Relaxed structures from a DFT study of the reaction O-H* + InEt3 → O-InEt2* + C2H6 (first ligand exchange) on amorphous InGaZnO4 with 6.9 OH per nm²

They can include metastable forms, forms that only their symmetry keeps from distorting, and reference structures, such as a clean host or a free molecule. Many lattices were held, and may come from another functional. Learned potentials proposed many of the starting structures, and made any amorphous part.

A slab (6 C, 12 Ga, 29 H, 13 In, 55 O and 12 Zn atoms), relaxed in r2SCAN+rVV10 with the first 49 atoms held:
127
Lattice="10.829 0 0 0.3179 10.7511 0 0 0 27.5" pbc="T T F"
H 6.159 1.301 6.038
H 9.985 6.903 6
O 6.706 1.677 6.732
H 1.831 8.44 6.737
O 10.09 6.826 6.95
O 8.868 9.608 7.05
H 6.772 5.285 7.134
O 2.513 8.651 7.381
H 3.297 10.146 7.561
Zn 3.717 7.121 7.902
Zn 6.086 3.032 8.03
O 6.423 4.947 7.963
O 2.601 5.678 8.016
In 7.698 0.346 8.124
Zn 0.766 6.134 8.088
Ga 9.493 8.29 8.071
O 3.888 10.652 8.162
O 5.386 7.717 8.442
O 4.489 2.702 9.114
O 0.259 7.92 9.051
O 1.716 3.176 9.243
Zn 1.709 9.127 9.236
Ga 4.83 9.322 9.173
O 7.258 2.042 9.269
In 2.622 1.39 9.402
H 9.552 5.044 9.396
O 10.501 5.272 9.447
O 6.345 10.305 9.376
O 8.415 7.617 9.45
In 3.377 4.463 9.578
In 6.727 6.307 9.645
O 9.246 10.389 9.787
O 0.994 0.127 9.881
O 3.435 8.629 10.243
In 5.629 1.426 10.6
O 8.09 4.944 10.619
O 4.987 5.459 10.582
Ga 10.218 0.599 10.681
O 9.913 2.411 10.734
Zn 8.079 2.971 10.749
In 10.23 7.105 10.838
In 7.68 9.351 10.783
In 0.573 3.853 10.89
O 3.678 0.929 11.12
O 2.184 5.177 11.183
Zn 4.381 7.154 11.381
O 6.287 7.765 11.385
O 6.467 2.804 11.964
Zn 2.419 8.977 11.968
O 0.566 8.509 11.878
O 6.582 0.07 11.986
O 1.542 2.346 12.112
O 10.404 5.539 12.222
Zn 5.663 4.574 12.294
Ga 8.677 4.975 12.442
O 9.951 0.347 12.53
O 8.769 8.313 12.45
Ga 2.9 1.19 12.873
O 3.288 7.31 12.907
Ga 7.115 7.542 13.084
Ga 10.282 9.336 13.092
O 8.908 3.287 13.2
O 7.179 5.71 13.233
In 2.277 5.436 13.283
O 3.055 10.098 13.337
In 10.765 2.177 13.456
In 6.539 1.257 13.613
O 4.255 4.625 13.669
O 4.451 1.658 13.902
O 6.001 8.478 14.199
Zn 4.091 8.59 14.17
O 1.643 1.334 14.465
O 0.971 4.065 14.496
Ga 4.738 3.261 14.779
O 1.231 6.629 14.84
O 10.815 9.616 14.838
O 6.607 2.942 15.031
Ga 8.407 3.35 15.01
O 7.427 0.044 15.106
Zn 1.907 10.287 15.204
H 1.8 7.287 15.306
O 9.751 2.119 15.463
O 9.118 4.962 15.518
O 8.388 7.938 15.497
Ga 7.007 9.183 15.587
Ga 0.19 5.32 15.74
O 2.883 8.646 15.737
Zn 9.24 0.313 15.76
In 1.546 2.552 16.115
O 3.65 3.204 16.308
Zn 10.268 8.416 16.253
Ga 8.397 6.371 16.49
H 3.35 8.69 16.582
H 3.697 3.994 16.863
O 1.468 0.659 17.024
O 10.235 6.658 17.035
O 0.998 4.29 17.14
O 5.958 8.992 17.066
H 2.735 6.35 17.429
O 10.057 10.053 17.358
H 0.682 0.404 17.532
O 6.949 6.047 17.485
H 6.46 6.879 17.59
H 5.975 9.742 17.668
H 9.408 3.449 18.019
H 0.625 4.364 18.046
H 9.467 9.988 18.117
C 2.987 6.661 18.449
H 3.944 7.201 18.395
H 1.711 8.42 18.478
H 8.075 8.741 18.75
H 3.17 5.748 19.026
C 9.211 3.722 19.064
H 8.354 4.404 19.055
C 1.877 7.51 19.071
In 10.748 6.543 19.285
H 8.886 2.804 19.57
H 0.463 3.659 19.721
C 10.439 4.353 19.731
C 8.374 8.724 19.807
H 8.156 6.595 20.031
H 9.105 9.524 19.983
H 2.184 7.859 20.063
C 8.922 7.359 20.205
H 7.474 8.995 20.375
H 10.235 4.488 20.802
H 9.126 7.345 21.283

A slab (6 C, 12 Ga, 29 H, 13 In, 55 O and 12 Zn atoms), relaxed in r2SCAN+rVV10 with the first 49 atoms held:
127
Lattice="10.829 0 0 0.3179 10.7511 0 0 0 27.5" pbc="T T F"
H 6.159 1.301 6.038
H 9.985 6.903 6
O 6.706 1.677 6.732
H 1.831 8.44 6.737
O 10.09 6.826 6.95
O 8.868 9.608 7.05
H 6.772 5.285 7.134
O 2.513 8.651 7.381
H 3.297 10.146 7.561
Zn 3.717 7.121 7.902
Zn 6.086 3.032 8.03
O 6.423 4.947 7.963
O 2.601 5.678 8.016
In 7.698 0.346 8.124
Zn 0.766 6.134 8.088
Ga 9.493 8.29 8.071
O 3.888 10.652 8.162
O 5.386 7.717 8.442
O 4.489 2.702 9.114
O 0.259 7.92 9.051
O 1.716 3.176 9.243
Zn 1.709 9.127 9.236
Ga 4.83 9.322 9.173
O 7.258 2.042 9.269
In 2.622 1.39 9.402
H 9.552 5.044 9.396
O 10.501 5.272 9.447
O 6.345 10.305 9.376
O 8.415 7.617 9.45
In 3.377 4.463 9.578
In 6.727 6.307 9.645
O 9.246 10.389 9.787
O 0.994 0.127 9.881
O 3.435 8.629 10.243
In 5.629 1.426 10.6
O 8.09 4.944 10.619
O 4.987 5.459 10.582
Ga 10.218 0.599 10.681
O 9.913 2.411 10.734
Zn 8.079 2.971 10.749
In 10.23 7.105 10.838
In 7.68 9.351 10.783
In 0.573 3.853 10.89
O 3.678 0.929 11.12
O 2.184 5.177 11.183
Zn 4.381 7.154 11.381
O 6.287 7.765 11.385
O 6.467 2.804 11.964
Zn 2.419 8.977 11.968
O 0.565 8.51 11.881
O 6.574 0.065 11.984
O 1.534 2.316 12.097
O 10.398 5.541 12.217
Zn 5.664 4.573 12.3
Ga 8.673 4.974 12.443
O 9.952 0.354 12.53
O 8.765 8.32 12.452
Ga 2.897 1.197 12.876
O 3.302 7.323 12.913
Ga 7.112 7.546 13.093
Ga 10.279 9.345 13.087
O 8.904 3.288 13.202
O 7.171 5.712 13.228
In 2.292 5.44 13.271
O 3.024 10.113 13.343
In 10.775 2.18 13.463
In 6.545 1.26 13.606
O 4.252 4.613 13.672
O 4.455 1.641 13.897
O 6.001 8.478 14.231
Zn 4.091 8.624 14.163
O 0.963 4.06 14.419
O 1.665 1.385 14.512
Ga 4.714 3.24 14.783
O 1.232 6.62 14.807
O 10.817 9.64 14.835
O 6.593 2.941 15.025
Ga 8.396 3.347 15.009
O 7.444 0.037 15.084
Zn 1.895 10.333 15.211
H 1.79 7.28 15.278
O 8.406 7.883 15.441
O 9.746 2.119 15.458
O 9.114 4.955 15.52
Ga 7.064 9.167 15.588
Ga 0.204 5.266 15.684
O 2.883 8.688 15.738
Zn 9.247 0.322 15.781
In 1.485 2.607 16.175
Zn 10.28 8.405 16.196
O 3.633 3.199 16.316
Ga 8.454 6.368 16.507
H 3.325 8.722 16.595
H 3.681 4.015 16.834
H 3.232 6.051 16.861
O 1.387 0.676 17.04
O 10.303 6.679 17.009
O 0.857 4.303 17.173
O 6.236 8.996 17.206
H 7.521 1.728 17.393
O 9.91 9.973 17.369
H 0.645 0.443 17.614
O 7.11 6.073 17.646
H 6.099 9.832 17.662
H 4.425 6.946 17.793
H 6.655 6.918 17.789
C 3.561 6.276 17.883
H 9.197 9.878 18.009
H 7.326 3.312 18.147
H 9.759 2.667 18.224
C 7.625 2.275 18.338
H 3.936 5.353 18.341
H 2.157 7.876 18.325
In 0.57 5.776 18.737
C 2.441 6.89 18.717
C 9.039 2.194 18.9
H 9.358 1.159 19.049
H 6.891 1.855 19.033
H 8.914 4.998 19.434
H 8.923 7.511 19.62
H 2.772 7.057 19.746
H 9.11 2.703 19.864
C 9.681 5.506 20.024
C 9.177 6.877 20.477
H 9.923 4.869 20.878
H 8.268 6.792 21.083
H 9.92 7.415 21.074

A slab (6 C, 12 Ga, 29 H, 13 In, 55 O and 12 Zn atoms), relaxed in r2SCAN+rVV10 with the first 49 atoms held:
127
Lattice="10.829 0 0 0.3179 10.7511 0 0 0 27.5" pbc="T T F"
H 6.159 1.301 6.038
H 9.985 6.903 6
O 6.706 1.677 6.732
H 1.831 8.44 6.737
O 10.09 6.826 6.95
O 8.868 9.608 7.05
H 6.772 5.285 7.134
O 2.513 8.651 7.381
H 3.297 10.146 7.561
Zn 3.717 7.121 7.902
Zn 6.086 3.032 8.03
O 6.423 4.947 7.963
O 2.601 5.678 8.016
In 7.698 0.346 8.124
Zn 0.766 6.134 8.088
Ga 9.493 8.29 8.071
O 3.888 10.652 8.162
O 5.386 7.717 8.442
O 4.489 2.702 9.114
O 0.259 7.92 9.051
O 1.716 3.176 9.243
Zn 1.709 9.127 9.236
Ga 4.83 9.322 9.173
O 7.258 2.042 9.269
In 2.622 1.39 9.402
H 9.552 5.044 9.396
O 10.501 5.272 9.447
O 6.345 10.305 9.376
O 8.415 7.617 9.45
In 3.377 4.463 9.578
In 6.727 6.307 9.645
O 9.246 10.389 9.787
O 0.994 0.127 9.881
O 3.435 8.629 10.243
In 5.629 1.426 10.6
O 8.09 4.944 10.619
O 4.987 5.459 10.582
Ga 10.218 0.599 10.681
O 9.913 2.411 10.734
Zn 8.079 2.971 10.749
In 10.23 7.105 10.838
In 7.68 9.351 10.783
In 0.573 3.853 10.89
O 3.678 0.929 11.12
O 2.184 5.177 11.183
Zn 4.381 7.154 11.381
O 6.287 7.765 11.385
O 6.467 2.804 11.964
Zn 2.419 8.977 11.968
O 0.57 8.5 11.887
O 6.589 0.076 11.985
O 1.539 2.357 12.12
O 10.402 5.532 12.223
Zn 5.663 4.576 12.302
Ga 8.675 4.968 12.448
O 8.779 8.315 12.425
O 9.954 0.345 12.527
Ga 2.892 1.194 12.872
O 3.292 7.314 12.904
Ga 7.133 7.549 13.092
Ga 10.282 9.336 13.092
O 8.892 3.271 13.197
O 7.176 5.713 13.23
In 2.29 5.429 13.287
O 3.038 10.105 13.337
In 10.754 2.172 13.452
In 6.533 1.279 13.602
O 4.253 4.614 13.675
O 4.444 1.652 13.894
O 5.992 8.513 14.167
Zn 4.088 8.603 14.153
O 1.637 1.34 14.469
O 0.965 4.067 14.532
Ga 4.703 3.245 14.793
O 10.816 9.64 14.839
O 1.333 6.593 14.873
O 6.582 2.956 15.037
Ga 8.392 3.334 15.012
O 7.416 0.087 15.114
Zn 1.908 10.293 15.199
H 1.888 7.266 15.33
O 8.394 7.955 15.328
O 9.749 2.113 15.46
O 9.106 4.946 15.483
Ga 7.03 9.205 15.53
Zn 9.229 0.318 15.79
Ga 0.204 5.338 15.765
O 2.914 8.667 15.751
In 1.476 2.546 16.125
Zn 10.329 8.415 16.235
O 3.589 3.165 16.302
Ga 8.469 6.428 16.369
H 3.395 8.735 16.585
O 10.253 6.676 16.94
O 1.415 0.643 17.025
H 3.716 3.873 16.951
O 6.044 8.923 17.052
O 0.848 4.224 17.231
O 6.942 6.275 17.343
H 4.4 5.77 17.382
H 6.506 7.157 17.376
O 9.986 10.006 17.37
H 0.651 0.379 17.557
H 7.285 2.435 17.602
H 6.099 9.622 17.71
H 0.215 4.152 17.96
H 9.039 4.229 18.005
H 9.386 9.913 18.118
H 8.795 1.704 18.167
H 2.932 5.384 18.307
C 7.982 2.39 18.449
C 3.997 5.647 18.397
H 4.756 3.633 18.782
C 8.491 3.777 18.845
H 4.029 6.647 18.844
H 7.922 8.369 18.912
C 4.803 4.638 19.222
H 7.435 1.917 19.271
In 6.914 5.239 19.388
H 9.342 7.446 19.393
H 9.203 3.709 19.677
C 8.448 7.948 19.781
H 4.37 4.547 20.223
H 8.791 8.794 20.393
C 7.539 6.995 20.56
H 6.654 7.526 20.924
H 8.063 6.63 21.451

A slab (6 C, 12 Ga, 29 H, 13 In, 55 O and 12 Zn atoms), relaxed in r2SCAN+rVV10 with the first 49 atoms held:
127
Lattice="10.829 0 0 0.3179 10.7511 0 0 0 27.5" pbc="T T F"
H 6.159 1.301 6.038
H 9.985 6.903 6
O 6.706 1.677 6.732
H 1.831 8.44 6.737
O 10.09 6.826 6.95
O 8.868 9.608 7.05
H 6.772 5.285 7.134
O 2.513 8.651 7.381
H 3.297 10.146 7.561
Zn 3.717 7.121 7.902
Zn 6.086 3.032 8.03
O 6.423 4.947 7.963
O 2.601 5.678 8.016
In 7.698 0.346 8.124
Zn 0.766 6.134 8.088
Ga 9.493 8.29 8.071
O 3.888 10.652 8.162
O 5.386 7.717 8.442
O 4.489 2.702 9.114
O 0.259 7.92 9.051
O 1.716 3.176 9.243
Zn 1.709 9.127 9.236
Ga 4.83 9.322 9.173
O 7.258 2.042 9.269
In 2.622 1.39 9.402
H 9.552 5.044 9.396
O 10.501 5.272 9.447
O 6.345 10.305 9.376
O 8.415 7.617 9.45
In 3.377 4.463 9.578
In 6.727 6.307 9.645
O 9.246 10.389 9.787
O 0.994 0.127 9.881
O 3.435 8.629 10.243
In 5.629 1.426 10.6
O 8.09 4.944 10.619
O 4.987 5.459 10.582
Ga 10.218 0.599 10.681
O 9.913 2.411 10.734
Zn 8.079 2.971 10.749
In 10.23 7.105 10.838
In 7.68 9.351 10.783
In 0.573 3.853 10.89
O 3.678 0.929 11.12
O 2.184 5.177 11.183
Zn 4.381 7.154 11.381
O 6.287 7.765 11.385
O 6.467 2.804 11.964
Zn 2.419 8.977 11.968
O 0.554 8.522 11.882
O 6.584 0.073 11.984
O 1.541 2.359 12.198
O 10.412 5.539 12.214
Zn 5.668 4.573 12.289
Ga 8.684 4.98 12.447
O 9.973 0.355 12.536
O 8.75 8.304 12.474
Ga 2.92 1.221 12.874
O 3.295 7.336 12.904
Ga 7.086 7.536 13.08
Ga 10.247 9.341 13.093
O 8.906 3.3 13.204
O 7.173 5.71 13.219
In 2.284 5.44 13.291
O 3.044 10.132 13.308
In 10.76 2.186 13.533
In 6.558 1.282 13.607
O 4.253 4.629 13.646
O 4.455 1.687 13.88
O 6.005 8.451 14.223
Zn 4.1 8.586 14.183
O 0.986 4.09 14.542
O 1.592 1.301 14.637
Ga 4.763 3.291 14.775
O 1.278 6.657 14.803
O 10.756 9.598 14.848
O 6.612 2.966 15.022
Ga 8.404 3.427 15.026
Zn 1.851 10.182 14.967
O 7.418 0.041 15.071
H 1.838 7.287 15.305
O 9.697 2.147 15.463
O 9.126 5.046 15.481
Ga 6.893 9.253 15.652
Zn 9.183 0.348 15.77
Ga 0.204 5.418 15.776
O 2.898 8.734 15.751
O 8.267 8.062 15.89
In 1.587 2.686 16.171
O 3.682 3.277 16.283
Zn 10.236 8.491 16.389
H 3.478 8.955 16.5
Ga 8.476 6.377 16.641
O 5.546 9.426 16.866
O 10.298 6.718 17.014
H 4.098 3.256 17.155
O 1.029 4.436 17.187
H 5.602 10.227 17.4
O 10.218 10.212 17.36
H 0.529 0.672 17.498
O 1.302 1.253 17.636
O 7.131 5.676 17.595
H 9.655 2.878 17.925
H 6.542 6.351 17.947
H 3.935 1.079 18.054
H 0.599 4.428 18.054
H 9.807 10.27 18.229
H 5.367 1.865 18.757
C 4.358 1.486 18.982
C 9.334 2.946 18.972
H 3.399 3.46 18.984
H 8.527 3.688 19.016
H 8.887 1.975 19.217
C 3.437 2.547 19.598
H 4.482 0.637 19.663
H 1.395 9.89 19.741
In 1.36 1.832 19.826
H 10.828 4.311 19.788
C 10.496 3.269 19.92
H 9.859 10.68 20.34
H 3.841 2.877 20.561
C 1.208 10.573 20.58
H 10.133 3.244 20.955
C 10.609 10.404 21.095
H 10.385 9.374 21.403
H 1.924 10.289 21.36
H 10.09 0.297 21.956

A slab (6 C, 12 Ga, 29 H, 13 In, 55 O and 12 Zn atoms), relaxed in r2SCAN+rVV10 with the first 49 atoms held:
127
Lattice="10.829 0 0 0.3179 10.7511 0 0 0 27.5" pbc="T T F"
H 6.159 1.301 6.038
H 9.985 6.903 6
O 6.706 1.677 6.732
H 1.831 8.44 6.737
O 10.09 6.826 6.95
O 8.868 9.608 7.05
H 6.772 5.285 7.134
O 2.513 8.651 7.381
H 3.297 10.146 7.561
Zn 3.717 7.121 7.902
Zn 6.086 3.032 8.03
O 6.423 4.947 7.963
O 2.601 5.678 8.016
In 7.698 0.346 8.124
Zn 0.766 6.134 8.088
Ga 9.493 8.29 8.071
O 3.888 10.652 8.162
O 5.386 7.717 8.442
O 4.489 2.702 9.114
O 0.259 7.92 9.051
O 1.716 3.176 9.243
Zn 1.709 9.127 9.236
Ga 4.83 9.322 9.173
O 7.258 2.042 9.269
In 2.622 1.39 9.402
H 9.552 5.044 9.396
O 10.501 5.272 9.447
O 6.345 10.305 9.376
O 8.415 7.617 9.45
In 3.377 4.463 9.578
In 6.727 6.307 9.645
O 9.246 10.389 9.787
O 0.994 0.127 9.881
O 3.435 8.629 10.243
In 5.629 1.426 10.6
O 8.09 4.944 10.619
O 4.987 5.459 10.582
Ga 10.218 0.599 10.681
O 9.913 2.411 10.734
Zn 8.079 2.971 10.749
In 10.23 7.105 10.838
In 7.68 9.351 10.783
In 0.573 3.853 10.89
O 3.678 0.929 11.12
O 2.184 5.177 11.183
Zn 4.381 7.154 11.381
O 6.287 7.765 11.385
O 6.467 2.804 11.964
Zn 2.419 8.977 11.968
O 0.551 8.525 11.882
O 6.58 0.073 11.983
O 1.543 2.36 12.209
O 10.411 5.534 12.21
Zn 5.668 4.574 12.291
Ga 8.684 4.975 12.448
O 9.981 0.359 12.541
O 8.751 8.303 12.475
Ga 2.919 1.222 12.869
O 3.297 7.341 12.902
Ga 7.087 7.535 13.076
Ga 10.246 9.344 13.095
O 8.904 3.294 13.209
O 7.173 5.708 13.217
In 2.284 5.438 13.29
O 3.035 10.14 13.309
In 6.553 1.29 13.603
In 10.766 2.2 13.552
O 4.253 4.633 13.648
O 4.448 1.689 13.878
O 6.011 8.449 14.223
Zn 4.111 8.597 14.177
O 0.98 4.081 14.547
O 1.573 1.299 14.671
Ga 4.748 3.288 14.778
O 1.253 6.661 14.766
O 10.741 9.6 14.857
O 6.602 2.974 15.017
Ga 8.394 3.433 15.028
Zn 1.84 10.18 14.966
O 7.42 0.047 15.053
H 1.81 7.307 15.255
O 9.694 2.169 15.497
O 9.121 5.057 15.46
Ga 6.889 9.269 15.649
Zn 9.187 0.355 15.742
O 2.861 8.692 15.697
Ga 0.2 5.426 15.754
O 8.254 8.076 15.922
In 1.556 2.671 16.213
O 3.667 3.216 16.282
Zn 10.225 8.507 16.415
H 3.35 8.862 16.517
Ga 8.472 6.379 16.632
O 5.536 9.475 16.847
O 10.294 6.72 17.005
H 4.001 3.556 17.123
O 1.04 4.464 17.178
H 5.566 10.308 17.33
O 10.156 10.236 17.376
H 0.468 0.732 17.604
O 7.149 5.621 17.575
O 1.276 1.268 17.711
H 0.621 4.504 18.048
H 6.584 6.266 18.012
H 1.772 9.165 18.057
H 9.66 10.276 18.199
H 4.228 1.579 18.32
H 3.441 8.975 18.605
H 3.322 3.984 18.872
C 2.392 8.862 18.909
H 5.093 3.851 19.012
H 2.215 7.789 19.064
H 10.387 3.335 19.227
C 4.015 1.942 19.336
C 4.136 3.467 19.403
In 2.028 1.127 19.857
H 4.773 1.484 19.981
H 0.827 4.331 19.99
C 2.077 9.71 20.138
C 10.85 3.61 20.185
H 4.063 3.825 20.434
H 1.039 9.544 20.451
H 10.083 4.153 20.753
C 0.546 2.377 20.916
H 2.698 9.393 20.984
H 10.539 1.714 21.168
H 0.986 2.676 21.874

A slab (6 C, 12 Ga, 29 H, 13 In, 55 O and 12 Zn atoms), relaxed in r2SCAN+rVV10 with the first 49 atoms held:
127
Lattice="10.829 0 0 0.3179 10.7511 0 0 0 27.5" pbc="T T F"
H 6.159 1.301 6.038
H 9.985 6.903 6
O 6.706 1.677 6.732
H 1.832 8.44 6.737
O 10.09 6.826 6.95
O 8.868 9.608 7.05
H 6.772 5.285 7.134
O 2.513 8.651 7.381
H 3.297 10.146 7.561
Zn 3.717 7.121 7.902
Zn 6.086 3.032 8.03
O 6.423 4.947 7.963
O 2.601 5.678 8.016
In 7.698 0.346 8.124
Zn 0.766 6.134 8.088
Ga 9.493 8.29 8.071
O 3.888 10.652 8.162
O 5.386 7.717 8.442
O 4.489 2.702 9.114
O 0.259 7.92 9.051
O 1.716 3.176 9.243
Zn 1.709 9.127 9.236
Ga 4.83 9.322 9.173
O 7.258 2.042 9.269
In 2.622 1.39 9.402
H 9.552 5.044 9.396
O 10.501 5.272 9.447
O 8.415 7.617 9.45
O 6.345 10.305 9.376
In 3.377 4.463 9.578
In 6.727 6.307 9.645
O 9.246 10.39 9.787
O 0.994 0.127 9.881
O 3.435 8.628 10.243
In 5.629 1.426 10.6
O 8.09 4.944 10.619
O 4.987 5.459 10.582
Ga 10.218 0.599 10.681
O 9.913 2.411 10.734
Zn 8.079 2.971 10.749
In 10.23 7.105 10.838
In 7.68 9.351 10.783
In 0.573 3.853 10.89
O 3.678 0.929 11.12
O 2.184 5.177 11.183
Zn 4.381 7.154 11.381
O 6.286 7.765 11.385
O 6.467 2.804 11.964
Zn 2.419 8.978 11.968
O 0.57 8.501 11.886
O 6.589 0.075 11.985
O 1.539 2.357 12.12
O 10.402 5.534 12.223
Zn 5.665 4.577 12.301
Ga 8.676 4.97 12.446
O 8.777 8.315 12.428
O 9.953 0.345 12.527
Ga 2.892 1.193 12.872
O 3.29 7.313 12.902
Ga 7.13 7.549 13.091
Ga 10.282 9.336 13.092
O 8.894 3.275 13.197
O 7.177 5.714 13.23
In 2.29 5.428 13.288
O 3.039 10.104 13.336
In 10.755 2.171 13.453
In 6.531 1.277 13.602
O 4.253 4.616 13.672
O 4.443 1.654 13.894
O 5.988 8.511 14.166
Zn 4.084 8.599 14.156
O 1.64 1.341 14.469
O 0.962 4.066 14.533
Ga 4.706 3.248 14.79
O 10.814 9.639 14.84
O 1.338 6.587 14.879
O 6.583 2.956 15.032
Ga 8.394 3.334 15.011
O 7.408 0.086 15.119
Zn 1.907 10.295 15.202
H 1.887 7.267 15.333
O 8.388 7.958 15.345
O 9.749 2.108 15.452
O 9.102 4.941 15.501
Ga 7.02 9.205 15.534
Zn 9.224 0.318 15.789
Ga 0.201 5.338 15.768
O 2.911 8.668 15.753
In 1.485 2.55 16.123
Zn 10.323 8.42 16.239
O 3.595 3.172 16.301
Ga 8.465 6.428 16.381
H 3.398 8.738 16.584
O 10.253 6.679 16.942
O 1.42 0.648 17.026
H 3.723 3.876 16.953
O 6.015 8.919 17.043
O 0.854 4.226 17.231
H 4.397 5.78 17.436
O 6.939 6.279 17.359
H 6.495 7.157 17.372
O 9.99 10.018 17.372
H 0.653 0.385 17.556
H 7.398 2.619 17.575
H 6.079 9.605 17.715
H 0.234 4.159 17.971
H 8.896 1.868 18.145
H 9.395 9.927 18.123
H 9.133 4.403 18.167
H 2.937 5.326 18.344
C 8.068 2.53 18.44
C 3.99 5.628 18.446
H 4.826 3.641 18.803
H 7.951 8.402 18.845
C 8.542 3.894 18.943
H 3.979 6.622 18.908
H 7.495 2.002 19.21
C 4.829 4.638 19.261
In 6.915 5.314 19.443
H 9.34 7.509 19.452
H 9.204 3.784 19.81
C 8.431 8.035 19.763
H 4.393 4.513 20.258
H 8.747 8.916 20.341
C 7.477 7.132 20.549
H 6.574 7.685 20.831
H 7.949 6.822 21.488

A slab (6 C, 12 Ga, 29 H, 13 In, 55 O and 12 Zn atoms), relaxed in r2SCAN+rVV10 with the first 49 atoms held:
127
Lattice="10.829 0 0 0.3179 10.7511 0 0 0 27.5" pbc="T T F"
H 6.159 1.301 6.038
H 9.985 6.903 6
O 6.706 1.677 6.732
H 1.831 8.44 6.737
O 10.09 6.826 6.95
O 8.868 9.608 7.05
H 6.772 5.285 7.134
O 2.513 8.651 7.381
H 3.297 10.146 7.561
Zn 3.717 7.121 7.902
Zn 6.086 3.032 8.03
O 6.423 4.947 7.963
O 2.601 5.678 8.016
In 7.698 0.346 8.124
Zn 0.766 6.134 8.088
Ga 9.493 8.29 8.071
O 3.888 10.652 8.162
O 5.386 7.717 8.442
O 4.489 2.702 9.114
O 0.259 7.92 9.051
O 1.716 3.176 9.243
Zn 1.709 9.127 9.236
Ga 4.83 9.322 9.173
O 7.258 2.042 9.269
In 2.622 1.39 9.402
H 9.552 5.044 9.396
O 10.501 5.272 9.447
O 6.345 10.305 9.376
O 8.415 7.617 9.45
In 3.377 4.463 9.578
In 6.727 6.307 9.645
O 9.246 10.389 9.787
O 0.994 0.127 9.881
O 3.435 8.629 10.243
In 5.629 1.426 10.6
O 8.09 4.944 10.619
O 4.987 5.459 10.582
Ga 10.218 0.599 10.681
O 9.913 2.411 10.734
Zn 8.079 2.971 10.749
In 10.23 7.105 10.838
In 7.68 9.351 10.783
In 0.573 3.853 10.89
O 3.678 0.929 11.12
O 2.184 5.177 11.183
Zn 4.381 7.154 11.381
O 6.287 7.765 11.385
O 6.467 2.804 11.964
Zn 2.419 8.977 11.968
O 0.57 8.5 11.887
O 6.589 0.076 11.985
O 1.539 2.357 12.121
O 10.403 5.533 12.223
Zn 5.663 4.576 12.301
Ga 8.675 4.97 12.447
O 8.777 8.315 12.427
O 9.954 0.344 12.527
Ga 2.893 1.193 12.873
O 3.29 7.312 12.903
Ga 7.13 7.549 13.092
Ga 10.282 9.335 13.092
O 8.895 3.274 13.196
O 7.177 5.713 13.231
In 2.287 5.428 13.288
O 3.038 10.104 13.337
In 10.756 2.171 13.454
In 6.531 1.275 13.604
O 4.254 4.617 13.674
O 4.443 1.653 13.898
O 5.987 8.511 14.167
Zn 4.082 8.598 14.157
O 1.64 1.341 14.47
O 0.966 4.067 14.535
Ga 4.707 3.249 14.79
O 10.812 9.637 14.84
O 1.328 6.593 14.875
O 6.583 2.953 15.035
Ga 8.394 3.332 15.01
O 7.408 0.085 15.12
Zn 1.901 10.293 15.199
H 1.883 7.266 15.333
O 8.388 7.954 15.337
O 9.748 2.107 15.452
O 9.105 4.938 15.499
Ga 7.022 9.203 15.532
Zn 9.224 0.316 15.789
Ga 0.202 5.336 15.769
O 2.908 8.669 15.753
In 1.489 2.55 16.125
Zn 10.322 8.416 16.239
O 3.598 3.171 16.303
Ga 8.464 6.425 16.374
H 3.393 8.741 16.585
H 3.72 3.885 16.946
O 10.25 6.676 16.943
O 1.419 0.647 17.025
O 6.026 8.917 17.048
O 0.853 4.224 17.233
O 6.936 6.273 17.347
H 4.389 5.787 17.432
H 6.496 7.154 17.368
O 9.985 10.012 17.371
H 0.654 0.387 17.559
H 7.384 2.575 17.582
H 6.085 9.61 17.713
H 0.224 4.153 17.965
H 8.893 1.84 18.143
H 9.117 4.372 18.127
H 9.389 9.92 18.122
H 2.933 5.331 18.345
C 8.065 2.5 18.44
C 3.988 5.628 18.443
H 4.82 3.635 18.778
H 7.958 8.383 18.839
C 8.538 3.873 18.918
H 3.983 6.618 18.914
H 7.505 1.978 19.224
C 4.828 4.628 19.245
In 6.916 5.296 19.423
H 9.347 7.49 19.444
H 9.212 3.777 19.779
C 8.437 8.013 19.756
H 4.396 4.495 20.243
H 8.75 8.892 20.337
C 7.485 7.107 20.539
H 6.583 7.659 20.825
H 7.958 6.79 21.475
